* amorphous indium-zinc oxide (1:3 In:Zn), Zn atom (bonded to 4 O; 3.85 Å from the defect) at an O vacancy holding two H (charge 0; as two H on metals; the missing O was bonded to 1 In and 3 Zn; nearest metals Zn at 1.9 Å, Zn at 2.1 Å, Zn at 2.2 Å, In at 2.3 Å and Zn at 3.0 Å): r2SCAN (remark: not checked against measurements; a learned potential made the glass; with the core hole its sign may differ) ΔE$_B$(Zn 1s, initial state) with respect to the pristine-film Zn average 0.04 eV, defect-induced initial-state shift in the Zn 1s binding energy of the same atom 0.05 eV
* amorphous In-Ga-Zn oxide (In:Ga:Zn = 5:1:3), Zn atom (bonded to 4 O; 3.91 Å from the defect) at interstitial H (charge -1; as H on metal; nearest metals In at 1.8 Å, In at 2.3 Å, In at 2.4 Å, Zn at 2.7 Å and In at 3.4 Å): r2SCAN (remark: not checked against measurements; a learned potential made the glass; usually not the lowest form at this charge; includes a lasting rearrangement of the glass; without the cell's charged background, about 0.2 eV higher per unit of positive charge; with the core hole its sign may differ) ΔE$_B$(Zn 1s, initial state) with respect to the pristine-film Zn average 0.16 eV, defect-induced initial-state shift in the Zn 1s binding energy of the same atom 0.03 eV
* a-InGaZnO$_4$ (cooling rate 270 K/ps), Zn atom (bonded to 4 O; 3.65 Å from the defect) at interstitial H (charge -1; as a hydroxyl; nearest metals Zn at 2.4 Å, Ga at 2.4 Å, Ga at 2.5 Å, In at 2.7 Å and Zn at 2.7 Å): r2SCAN (remark: not checked against measurements; a learned potential made the glass; the structure isn't a minimum in HSE06; it may ionize in a larger cell; metals trap two of the electrons, and in HSE06 such forms are almost never as stable as charge +1; without the cell's charged background, about 0.2 eV higher per unit of positive charge; with the core hole its sign may differ) ΔE$_B$(Zn 1s, initial state) with respect to the pristine-film Zn average 0.00 eV, defect-induced initial-state shift in the Zn 1s binding energy of the same atom 0.00 eV
* amorphous indium gallium zinc oxide with an atomic ratio of In:Ga:Zn = 1:1:4, Zn atom (bonded to 4 O; 3.90 Å from the defect) at interstitial H (charge -1; as a hydroxyl; nearest metals Zn at 2.2 Å, Zn at 2.7 Å, In at 2.7 Å, Zn at 2.7 Å and Zn at 2.8 Å): r2SCAN (remark: not checked against measurements; a learned potential made the glass; it may ionize in a larger cell; metals trap two of the electrons, and in HSE06 such forms are almost never as stable as charge +1; without the cell's charged background, about 0.2 eV higher per unit of positive charge; with the core hole its sign may differ) ΔE$_B$(Zn 1s, initial state) with respect to the pristine-film Zn average -0.24 eV, defect-induced initial-state shift in the Zn 1s binding energy of the same atom -0.03 eV
* amorphous Ga-Zn oxide (Ga:Zn = 1:5), Zn atom (bonded to 4 O; 2.92 Å from the defect) at an O vacancy holding two H (charge +2; as one H on metal and a hydroxyl; the missing O was bonded to 4 Zn; nearest metals Zn at 2.1 Å, Zn at 2.2 Å, Zn at 2.3 Å, Zn at 2.8 Å and Zn at 3.7 Å): r2SCAN (remark: not checked against measurements; a learned potential made the glass; without the cell's charged background, about 0.2 eV higher per unit of positive charge; with the core hole its sign may differ) ΔE$_B$(Zn 1s, initial state) with respect to the pristine-film Zn average -0.13 eV, defect-induced initial-state shift in the Zn 1s binding energy of the same atom 0.33 eV
* amorphous indium-zinc oxide (1:2 In:Zn), Zn atom (bonded to 4 O; to 5 O without the defect; 3.31 Å from the defect) at an O vacancy holding one H (charge -1; as H on metal; the missing O was bonded to 2 In and 2 Zn; nearest metals Zn at 1.9 Å, Zn at 2.0 Å, In at 2.2 Å, In at 2.4 Å and Zn at 3.3 Å): r2SCAN (remark: not checked against measurements; a learned potential made the glass; it may ionize in a larger cell; metals trap two of the electrons, and in HSE06 such forms are almost never as stable as charge +1; without the cell's charged background, about 0.2 eV higher per unit of positive charge; with the core hole its sign may differ) ΔE$_B$(Zn 1s, initial state) with respect to the pristine-film Zn average 0.18 eV, defect-induced initial-state shift in the Zn 1s binding energy of the same atom 0.18 eV
* amorphous In-Ga-Zn oxide (In:Ga:Zn = 1:1:2), Zn atom (bonded to 4 O; 3.96 Å from the defect) at an O vacancy holding two H (charge +2; as one H on metal and a hydroxyl; the missing O was bonded to 3 In and 1 Zn; nearest metals Zn at 1.9 Å, In at 2.0 Å, In at 2.3 Å, In at 2.9 Å and Zn at 3.7 Å): r2SCAN (remark: not checked against measurements; a learned potential made the glass; without the cell's charged background, about 0.2 eV higher per unit of positive charge; with the core hole its sign may differ) ΔE$_B$(Zn 1s, initial state) with respect to the pristine-film Zn average 0.22 eV, defect-induced initial-state shift in the Zn 1s binding energy of the same atom 0.17 eV
* amorphous indium gallium zinc oxide with an atomic ratio of In:Ga:Zn = 2:1:2, Zn atom (bonded to 4 O; 3.91 Å from the defect) at an O vacancy (charge 0; the missing O was bonded to 2 In and 2 Zn; nearest metals Zn at 1.8 Å, In at 1.9 Å, Zn at 2.2 Å, In at 2.5 Å and In at 2.9 Å): r2SCAN (remark: not checked against measurements; a learned potential made the glass; it may ionize in a larger cell; with the core hole its sign may differ) ΔE$_B$(Zn 1s, initial state) with respect to the pristine-film Zn average 0.49 eV, defect-induced initial-state shift in the Zn 1s binding energy of the same atom 0.00 eV
* amorphous indium gallium zinc oxide with an atomic ratio of In:Ga:Zn = 1:3:6, Zn atom (bonded to 4 O; 3.20 Å from the defect) at interstitial H (charge -1; as H on metal; nearest metals Ga at 1.6 Å, Zn at 2.1 Å, In at 2.7 Å, Zn at 3.2 Å and Ga at 3.3 Å): r2SCAN (remark: not checked against measurements; a learned potential made the glass; usually not the lowest form at this charge; includes a lasting rearrangement of the glass; without the cell's charged background, about 0.2 eV higher per unit of positive charge; with the core hole its sign may differ) ΔE$_B$(Zn 1s, initial state) with respect to the pristine-film Zn average -0.24 eV, defect-induced initial-state shift in the Zn 1s binding energy of the same atom -0.07 eV
* amorphous indium-zinc oxide (1:1 In:Zn), Zn atom (with a share of the trapped electrons; neighbours O at 1.93, 1.94 and 2.04 Å; nearest metal In at 2.82 Å; 1.92 Å from the defect) at an O vacancy (charge 0; the missing O was bonded to 3 In and 1 Zn; nearest metals Zn at 1.9 Å, In at 2.1 Å, In at 2.2 Å, In at 2.7 Å and Zn at 3.3 Å): r2SCAN (remark: not checked against measurements; a learned potential made the glass; the structure isn't a minimum in HSE06; it may ionize in a larger cell; with the core hole its sign may differ) ΔE$_B$(Zn 1s, initial state) with respect to the pristine-film Zn average 0.89 eV, defect-induced initial-state shift in the Zn 1s binding energy of the same atom 0.94 eV
* amorphous gallium-zinc oxide (1:1 Ga:Zn), Zn atom (bonded to 4 O; to 5 O without the defect; 2.20 Å from the defect) at an O vacancy (charge 0; the missing O was bonded to 1 Ga and 2 Zn; nearest metals Ga at 1.4 Å, Zn at 1.6 Å, Zn at 2.2 Å, Ga at 3.1 Å and Ga at 3.5 Å): r2SCAN (remark: not checked against measurements; a learned potential made the glass; with the core hole its sign may differ) ΔE$_B$(Zn 1s, initial state) with respect to the pristine-film Zn average -0.02 eV, defect-induced initial-state shift in the Zn 1s binding energy of the same atom 0.59 eV
* amorphous gallium-zinc oxide (1:2 Ga:Zn), Zn atom (with a share of the trapped electrons; neighbours O at 2.08, 2.10, 2.14 and 2.20 Å; nearest metal Zn at 2.52 Å; 4.44 Å from the defect) at interstitial H (charge -1; as a hydroxyl; nearest metals Ga at 2.4 Å, Zn at 2.5 Å, Zn at 2.5 Å, Zn at 2.6 Å and Zn at 3.0 Å): r2SCAN (remark: not checked against measurements; a learned potential made the glass; it may ionize in a larger cell; metals trap two of the electrons, and in HSE06 such forms are almost never as stable as charge +1; without the cell's charged background, about 0.2 eV higher per unit of positive charge; with the core hole its sign may differ) ΔE$_B$(Zn 1s, initial state) with respect to the pristine-film Zn average 0.24 eV, defect-induced initial-state shift in the Zn 1s binding energy of the same atom 0.28 eV
* amorphous indium gallium zinc oxide with an atomic ratio of In:Ga:Zn = 3:1:1, Zn atom (bonded to 5 O; 3.12 Å from the defect) at interstitial H (charge -1; as a hydroxyl; nearest metals In at 2.7 Å, In at 2.8 Å, In at 2.9 Å, In at 3.0 Å and Zn at 3.1 Å): r2SCAN (remark: not checked against measurements; a learned potential made the glass; metals trap two of the electrons, and in HSE06 such forms are almost never as stable as charge +1; includes a lasting rearrangement of the glass; without the cell's charged background, about 0.2 eV higher per unit of positive charge; with the core hole its sign may differ) ΔE$_B$(Zn 1s, initial state) with respect to the pristine-film Zn average -0.19 eV, defect-induced initial-state shift in the Zn 1s binding energy of the same atom 0.13 eV
* amorphous indium gallium zinc oxide with an atomic ratio of In:Ga:Zn = 5:1:6, Zn atom (bonded to 4 O; 3.00 Å from the defect) at interstitial H (charge -1; as H on metal; nearest metals Zn at 1.7 Å, In at 2.0 Å, In at 2.6 Å, Zn at 3.0 Å and Ga at 3.1 Å): r2SCAN (remark: not checked against measurements; a learned potential made the glass; usually not the lowest form at this charge; without the cell's charged background, about 0.2 eV higher per unit of positive charge; with the core hole its sign may differ) ΔE$_B$(Zn 1s, initial state) with respect to the pristine-film Zn average 0.51 eV, defect-induced initial-state shift in the Zn 1s binding energy of the same atom 0.21 eV
* amorphous indium gallium zinc oxide with an atomic ratio of In:Ga:Zn = 3:1:2, Zn atom (bonded to 4 O; 3.78 Å from the defect) at interstitial H (charge +1; as a hydroxyl; nearest metals Zn at 2.5 Å, In at 2.7 Å, Ga at 2.8 Å, Ga at 3.0 Å and In at 3.1 Å): r2SCAN (remark: not checked against measurements; a learned potential made the glass; the structure isn't a minimum in HSE06; without the cell's charged background, about 0.2 eV higher per unit of positive charge; with the core hole its sign may differ) ΔE$_B$(Zn 1s, initial state) with respect to the pristine-film Zn average -0.24 eV, defect-induced initial-state shift in the Zn 1s binding energy of the same atom 0.02 eV
* amorphous indium gallium zinc oxide with an atomic ratio of In:Ga:Zn = 1:3:2, Zn atom (bonded to 4 O; 3.46 Å from the defect) at an O vacancy holding one H (charge -1; as H on metal; the missing O was bonded to 2 Ga and 1 Zn; nearest metals Zn at 1.2 Å, Ga at 1.8 Å, Ga at 2.2 Å, Zn at 3.1 Å and Zn at 3.6 Å): r2SCAN (remark: not checked against measurements; a learned potential made the glass; metals trap two of the electrons, and in HSE06 such forms are almost never as stable as charge +1; includes a lasting rearrangement of the glass; without the cell's charged background, about 0.2 eV higher per unit of positive charge; with the core hole its sign may differ) ΔE$_B$(Zn 1s, initial state) with respect to the pristine-film Zn average -0.02 eV, defect-induced initial-state shift in the Zn 1s binding energy of the same atom 0.02 eV
* amorphous indium-zinc oxide (1:5 In:Zn), Zn atom (bonded to 4 O; 2.52 Å from the defect) at interstitial H (charge +1; as a hydroxyl; nearest metals Zn at 2.5 Å, Zn at 2.5 Å, Zn at 2.5 Å, Zn at 2.6 Å and Zn at 2.7 Å): r2SCAN (remark: not checked against measurements; a learned potential made the glass; without the cell's charged background, about 0.2 eV higher per unit of positive charge; with the core hole its sign may differ) ΔE$_B$(Zn 1s, initial state) with respect to the pristine-film Zn average 0.24 eV, defect-induced initial-state shift in the Zn 1s binding energy of the same atom 0.17 eV